At the transition-state theory on r2SCAN+rVV10 level, the reaction HfCl4 → HfCl3* + Cl* at a full inhibitor layer of butylsilane (bound by SiH3(nBu) → SiC4H11* + ½ H2; 6.1 per nm²) on clean (111) facet of Cu (at a gas pressure of 10 Pa, in a 1.48 nm² simulation cell) (remark: not checked against measurements; a surface atom is drawn up, over an unknown barrier; from a constrained structure, not a true saddle; the final products' energy is unknown; with estimated vibrations) shows a log10 of the net rate per site in s⁻¹, ignoring competing reactions (150 °C) of -56.5, a log10 of the net rate per site in s⁻¹, ignoring competing reactions (250 °C) of -45.7 and a log10 of the net rate per site in s⁻¹, ignoring competing reactions (350 °C) of -38.3.
According to transition-state theory on r2SCAN+rVV10, the reaction [C6H5O]* + Ru(EtCp)2 → EtCp* + [C6H5O]Ru(EtCp) (Ru(EtCp)2 = bis(ethylcyclopentadienyl)ruthenium) at a full inhibitor layer of phenol (bound by phenol + OH* → C6H5O* + H2O; 4.1 per nm²), less one molecule per cell, on amorphous SiO2 surface bearing 4.1 OH groups per nm² (at a gas pressure of 10 Pa, in a 1.45 nm² simulation cell) (remark: not checked against measurements; from a constrained structure, not a true saddle; one patch of a glass that a learned potential made; the final products' energy is unknown; the slab has a lower form; with estimated vibrations) has a log10 of the net rate per site in s⁻¹, ignoring competing reactions (150 °C) of -48.9, a log10 of the net rate per site in s⁻¹, ignoring competing reactions (250 °C) of -40.2 and a log10 of the net rate per site in s⁻¹, ignoring competing reactions (350 °C) of -34.2.
According to transition-state theory on r2SCAN+rVV10, trimethylgallium adsorbed on a full inhibitor layer of aniline (bound by aniline + OH* → C6H6N* + H2O; 4.2 per nm²), less one molecule per cell, on amorphous HfO2 surface bearing 6.7 OH groups per nm² (A = 1.19 nm² per cell) (remark: not checked against measurements; one patch of a glass that a learned potential made; with estimated vibrations) has a Arrhenius activation energy of molecular desorption (250 °C) of 0.58 eV, a log10 of the prefactor of molecular desorption in s⁻¹ (250 °C) of 16.1, a log10 of the rate constant of molecular desorption in s⁻¹ (150 °C) of 9.1, a log10 of the rate constant of molecular desorption in s⁻¹ (250 °C) of 10.5 and a log10 of the rate constant of molecular desorption in s⁻¹ (350 °C) of 11.3.
According to transition-state theory on r2SCAN+rVV10, MoCl5 adsorbed on a full inhibitor layer of 2,2,6,6-tetramethyl-3,5-heptanedione (enol) (bound by Hthd → C11H19O2* + ½ H2; 1.7 per nm²), less one molecule per cell, on clean (100)-oriented TiN surface (at a gas pressure of 10 Pa, in a 1.78 nm² simulation cell) (remark: not checked against measurements; its electronic state is in doubt; with estimated vibrations) has a log10 of the equilibrium fractional coverage by the intact molecule, ignoring reactions (400 °C) of 0.0.
At the r2SCAN+rVV10 level, the reaction [C4H11O3Si]H* + HfCl4 → [C4H11O3Si]HfCl3* + HCl at a full inhibitor layer of butyltrihydroxysilane (bound by Si(nBu)(OH)3 → SiC4H11O3* + ½ H2; 5.1 per nm²) on clean (0001) facet of Ru (A = 1.57 nm² per cell) (remark: not checked against measurements) shows a transition-state energy (relative to the separated reactants) of 0.93 eV, an activation barrier (from the adsorbed state) of 1.30 eV, a reaction energy (from the separated reactants to the adsorbed products) of 0.88 eV and a reaction energy (from the separated reactants to the separated products) of 0.83 eV.
At the transition-state theory on optB88-vdW//r2SCAN+rVV10 level, the reaction [C5H7O2]* + MoOCl4 → Cl* + [C5H7O2]MoOCl3* at a full inhibitor layer of acetylacetone (enol) (bound by Hacac → C5H7O2* + ½ H2; 2.7 per nm²) on clean (110) facet of W (at a gas pressure of 10 Pa, in a 1.48 nm² simulation cell) (remark: not checked against measurements; each molecule is taken to wait as the bound ion; from a constrained structure, not a true saddle; other bonds change too; the top may be a constrained point on the way into the layer; with estimated vibrations) shows a log10 of the reverse rate constant in s⁻¹ (400 °C) of 10.0.